gaseous CuF(hfac), name: fluoro(hexafluoroacetylacetonato)copper by ωB97M-V//ωB97X-D3(BJ) -> contribution of copper 3d atomic orbitals to the molecular orbital holding the excess electron in the relaxed anion 68 %, contribution of copper 4s atomic orbitals to the molecular orbital holding the excess electron in the relaxed anion 14 %, contribution of oxygen 2p atomic orbitals to the molecular orbital holding the excess electron in the relaxed anion 8 %, contribution of fluorine 2p atomic orbitals to the molecular orbital holding the excess electron in the relaxed anion 6 %, r_rms (added-electron orbital, anion at its optimized geometry) 1.3 angstrom
the reaction Ti(CH3)2Cp2(g) → TiC(s) + 7 C(s) + 4 CH4(g) by r2SCAN+rVV10//rev-vdW-DF2 (remark: this method missed its lab check, putting depositions too far uphill) -> reaction energy (electronic) -5.50 eV, ΔrG at 200 °C, pi = 1 bar for every gas -7.28 eV, ΔrG at 300 °C, pi = 1 bar for every gas -7.62 eV, ΔrG at 400 °C, pi = 1 bar for every gas -7.93 eV
amorphous SiO2 with 1.4 × 10¹⁴ free OH groups/cm², etch step (*O)2SiF2 + HF(g) + HF(g) → (*O)SiF3 + *OH + HF(g) (HF breaking the Si-O back bond, with a second HF as the proton's relay; once the site has reacted with 1 HF), Si site with initial bond lengths Si-F 1.58, 1.58 Å and Si-O 1.59, 1.61 Å, breaking the 1.59 Å bond, 1.45 nm² cell by HSE06-D3(BJ)//r2SCAN+rVV10 (remark: one patch of a glass that a learned potential made; one site of one small amorphous model; other bonds change too; the product has a lower form; the surface is metastable, as it has a lower form) -> calculated thin-slab band gap including surface states after the reaction step and removal of any gaseous product 6.78 eV, vacuum-referenced energy of the slab's highest occupied state after reaction and desorption of any volatile product -8.56 eV, lowest unoccupied orbital energy ε_LUMO of the slab relative to E_vac (post-step, any volatile product removed) -1.78 eV
substrate-free ZrO2 film with a thickness of 6 cation layers, cut parallel to the (111) plane of the polar Pca21 crystal, polar c axis, 1 OH⁻ and 1 H⁺ on the positive and negative faces respectively, doping 1 Sr_Zr and 1 O vacancy per 46 Å², dopants at the negative-face surface cation layer by r2SCAN on r2SCAN+rVV10 geometries (remark: the same calculation in r2SCAN+rVV10 missed its lab check; includes a lasting rearrangement of the host; the doped film is only metastable with the dopants in the middle) -> dopant segregation energy referenced to the mid-film site, negative when segregation is favored -2.287 eV per Sr
CHC(O)CCHCHC/Pt(111) by r2SCAN+rVV10//rev-vdW-DF2 (remark: the same calculation in rev-vdW-DF2 missed its lab check) -> formation energy referenced to gas-phase CH4, H2O and H2 7.85 eV
GaN, Mn_Ga-Si_Ga, most stable configuration of each charge state by DD-r2SCAN (remark: not checked against measurements) -> (+/0) donor level above the valence band 1.41 eV, pressure derivative of the (+1/0) level position above the valence-band maximum 14 meV/GPa, d[EC − ε(+1/0)]/dP 23 meV/GPa
amorphous Ga-Zn oxide (Ga:Zn = 5:1), O atom (of a hydroxyl; neighbours Ga at 1.85 Å (which has 4 O), Zn at 2.12 Å (4 O); H at 0.982 Å; 0.98 Å from the defect) at interstitial H (charge +1; as a hydroxyl; nearest metals Ga at 2.3 Å, Zn at 2.4 Å, Zn at 2.8 Å, Ga at 3.0 Å and Ga at 3.3 Å), 1 eV broadening, energy scale calibrated to ZnO's measured peak by r2SCAN with half a core hole (remark: such values missed their lab check; a learned potential made the glass) -> E_onset (O K-edge, σ = 0.25 Mb) 534.01 eV, intensity-weighted mean energy of the O K-edge absorption (528–548 eV) 540.15 eV, O K-edge XANES peak energy (peak 1 of 2) 538.3 eV, absorption peak position E_peak at the O K edge (peak 2 of 2) 541.1 eV
In-Ga-Zn oxide (amorphous, 1:1:2 metal atomic ratio), O atom (neighbours Zn at 1.95 Å (which has 4 O), In at 2.12 Å (6 O), In at 2.14 Å (5 O), In at 2.29 Å (6 O)), quenched, defect-free, sample ID 7 by HSE06 ΔSCF on r2SCAN geometries (remark: not checked against measurements; a learned potential made the glass) -> oxygen 1s core-level binding energy minus its mean value in the film without defects -0.27 eV